[PET-OMat-S (machine-learned potential)] GeS, sheet, +0.5% biaxial strain in its plane: strain energy = 0.276 meV per atom, average in-plane stress (tensile positive) = 0.212 N/m
[DFT (r2SCAN)] Ge2 O8 Ti1 Zr1 in P2, (001) plane strained biaxially by -1.5%: strain energy = 4.853 meV per atom, average of the two in-plane principal stresses (tension taken as positive) = -4.229 GPa
[MACE-MPA-0 (machine-learned potential)] Ge2 Ta1 Ti1 in Pmm2, (100) plane strained biaxially by +1%: strain energy = 1.618 meV per atom, average of the two in-plane principal stresses (tension taken as positive) = 1.642 GPa
[DFT-PBE] Au1 Pd1 Sn8 in C222, (001) plane strained biaxially by -1% (remark: doubtful): strain energy = 1.810 meV per atom
[DFT-PBEsol] Pb1 Si5 in C2/m, +3% equibiaxial strain in (010), other strain components zero: strain energy = 21.08 meV per atom, average of the two in-plane principal stresses (tension taken as positive) = 4.562 GPa
[PET-OMat-S+D3(BJ) (machine-learned potential)] Br1 K1 La1 N1 in R3m, +1.6% equibiaxial strain in (11-20), other strain components zero: strain energy = 3.873 meV per atom, average of the two in-plane principal stresses (tension taken as positive) = 1.497 GPa
[r²SCAN0] ordered Ge₀.₅Si₀.₅O₂ in Cmmm, +1% [010] uniaxial strain (remark: doubtful: it includes the strain energy of another functional's geometry): strain energy = 4.618 meV per atom
[DFT (r2SCAN)] ZrSnSe4, sheet, +2.4% biaxial strain in its plane: strain energy = 10.77 meV per atom, average in-plane stress (tensile positive) = 1.640 N/m